formula & space group & functional & result \\
\hline
RhMnNaSe$_{3}$ & Cmcm & DFT-r2SCAN & Mn–Se nearest-neighbor distance 2.43 Å; Rh–Se nearest-neighbor distance 2.58 Å; Na–Se nearest-neighbor distance 3.03 Å \\
LiCa3P2H & Pnma & DFT-r2SCAN & Li–H nearest-neighbor distance 2.02 Å; Ca–H nearest-neighbor distance 2.31 Å; Li–P nearest-neighbor distance 2.46 Å \\
TaLiCl$_{6}$ & P$\bar{3}$1m & r2SCAN+rVV10 & Ta–Cl nearest-neighbor distance 2.36 Å; Li–Cl nearest-neighbor distance 2.52 Å \\
PtRh$_{4}$B$_{2}$ & Ima2 & DFT-r2SCAN & Rh–B nearest-neighbor distance 2.06 Å; Pt–B nearest-neighbor distance 2.18 Å \\
Pd$_{6}$VHf & P6$_{3}$/mmc & DFT-r2SCAN & shortest Pd–Pd bond length 2.76 Å; V–Pd nearest-neighbor distance 2.77 Å; Hf–Pd nearest-neighbor distance 2.78 Å \\
GaGeSe3 & P-31m & r2SCAN+rVV10 & shortest Ge–Ge bond length 2.35 Å; Ge–Se nearest-neighbor distance 2.36 Å; Ga–Se nearest-neighbor distance 2.64 Å \\
AmFe$_{2}$SrO$_{6}$ & Pmn2$_{1}$ & r2SCAN+U & Fe–O nearest-neighbor distance 1.95 Å; Am–O nearest-neighbor distance 2.24 Å; Sr–O nearest-neighbor distance 2.50 Å \\
Na$_{2}$RbGe$_{2}$Br$_{7}$ & Imm2 & r2SCAN+rVV10 & Ge–Br nearest-neighbor distance 2.51 Å; Na–Br nearest-neighbor distance 2.81 Å; Rb–Br nearest-neighbor distance 3.80 Å \\
ScAu$_{2}$FeO$_{6}$ & C2/c & r2SCAN+U & Fe–O nearest-neighbor distance 1.94 Å; Au–O nearest-neighbor distance 1.97 Å; Sc–O nearest-neighbor distance 2.02 Å \\
CuSe$_{6}$F$_{2}$ & P$\bar{1}$ & r2SCAN+rVV10 & Cu–F nearest-neighbor distance 1.82 Å; shortest Se–Se bond length 2.32 Å \\
CuIrHf & Cmcm & DFT-r2SCAN & shortest Cu–Cu bond length 2.53 Å; Ir–Cu nearest-neighbor distance 2.61 Å; Hf–Ir nearest-neighbor distance 2.71 Å \\
InRbICl & R3m & r2SCAN+rVV10 & Rb–Cl nearest-neighbor distance 3.25 Å; In–Cl nearest-neighbor distance 3.29 Å; In–I nearest-neighbor distance 3.40 Å \\
Cu$_{4}$NiMg$_{5}$ & P4/mmm & DFT-r2SCAN & Mg–Ni nearest-neighbor distance 2.64 Å; Mg–Cu nearest-neighbor distance 2.69 Å \\
SrLaZnRuO6 & Pc & DFT-r2SCAN & Ru–O nearest-neighbor distance 1.94 Å; Zn–O nearest-neighbor distance 2.07 Å; La–O nearest-neighbor distance 2.42 Å; Sr–O nearest-neighbor distance 2.49 Å \\
C$_{21}$H$_{14}$N$_{2}$O & P2$_{1}$ & r2SCAN+rVV10 & H–N nearest-neighbor distance 1.02 Å; C–H nearest-neighbor distance 1.08 Å; C–O nearest-neighbor distance 1.24 Å; shortest C–C bond length 1.37 Å \\
PdCu$_{2}$LiCl$_{6}$ & P1 & DFT-r2SCAN & Cu–Cl nearest-neighbor distance 2.26 Å; Pd–Cl nearest-neighbor distance 2.30 Å; Li–Cl nearest-neighbor distance 2.47 Å \\
CuRh$_{5}$La$_{8}$ & I$\bar{4}$ & DFT-r2SCAN & La–Rh nearest-neighbor distance 2.80 Å; La–Cu nearest-neighbor distance 2.94 Å \\
C$_{19}$H$_{16}$O$_{3}$ & P$\bar{1}$ & r2SCAN+rVV10 & C–H nearest-neighbor distance 1.08 Å; C–O nearest-neighbor distance 1.22 Å; shortest C–C bond length 1.37 Å \\
U$_{3}$BaCs$_{4}$S$_{12}$ & Im$\bar{3}$m & r2SCAN+rVV10 & U–S nearest-neighbor distance 2.40 Å; Ba–S nearest-neighbor distance 2.93 Å; Cs–S nearest-neighbor distance 3.77 Å \\
ScMg4Zn7 & P3m1 & DFT-r2SCAN & shortest Zn–Zn bond length 2.53 Å; Mg–Zn nearest-neighbor distance 2.70 Å; Sc–Zn nearest-neighbor distance 3.01 Å; shortest Mg–Mg bond length 3.06 Å \\
orthorhombic Fe$_{3}$B & - & DFT-r2SCAN & Fe–B nearest-neighbor distance 2.10 Å \\
C15H20BrNO3 & P21 & r2SCAN+rVV10 & C–H nearest-neighbor distance 1.08 Å; C–O nearest-neighbor distance 1.24 Å; C–N nearest-neighbor distance 1.36 Å; shortest C–C bond length 1.39 Å; C–Br nearest-neighbor distance 1.90 Å \\
GaAg$_{4}$Sr & Cmmm & DFT-r2SCAN & Ag–Ga nearest-neighbor distance 2.72 Å; Sr–Ag nearest-neighbor distance 3.27 Å \\
glaserite-type V$_{2}$YbK$_{3}$O$_{8}$ & - & DFT-r2SCAN & V–O nearest-neighbor distance 1.64 Å; Yb–O nearest-neighbor distance 2.21 Å; K–O nearest-neighbor distance 2.55 Å \\
Rb$_{2}$Cs$_{2}$OCl$_{2}$ & I4/mmm & r2SCAN+rVV10 & Rb–O nearest-neighbor distance 2.68 Å; Cs–O nearest-neighbor distance 2.73 Å; Rb–Cl nearest-neighbor distance 3.49 Å \\
Ti$_{2}$CrCu & P4/mmm & DFT-r2SCAN & Ti–Cr nearest-neighbor distance 2.65 Å; Ti–Cu nearest-neighbor distance 2.67 Å \\
Sn$_{2}$ZnAgCa & I$\bar{4}$m2 & DFT-r2SCAN & Ag–Sn nearest-neighbor distance 2.75 Å; Zn–Sn nearest-neighbor distance 2.75 Å; Ca–Sn nearest-neighbor distance 3.47 Å \\
Y4BiAs2Se & P2/m & r2SCAN+rVV10 & Y–As nearest-neighbor distance 2.87 Å; Y–Se nearest-neighbor distance 3.01 Å; Y–Bi nearest-neighbor distance 3.05 Å \\
Ir$_{3}$MnTi$_{4}$ & I4/mmm & DFT-r2SCAN & Ti–Ir nearest-neighbor distance 2.62 Å; Ti–Mn nearest-neighbor distance 2.62 Å \\
BaLuAgTe3 & Cmcm & r2SCAN+rVV10 & Ag–Te nearest-neighbor distance 2.77 Å; Lu–Te nearest-neighbor distance 3.06 Å; Ba–Te nearest-neighbor distance 3.46 Å \\
Rb3Tl3HgCl8 & R-3m & r2SCAN+rVV10 & Hg–Cl nearest-neighbor distance 2.71 Å; Tl–Cl nearest-neighbor distance 3.18 Å; Rb–Cl nearest-neighbor distance 3.21 Å \\
Au$_{7}$Ba$_{2}$Sb & P$\bar{4}$m2 & DFT-r2SCAN & shortest Au–Au bond length 2.67 Å; Au–Sb nearest-neighbor distance 2.83 Å; Ba–Au nearest-neighbor distance 3.44 Å \\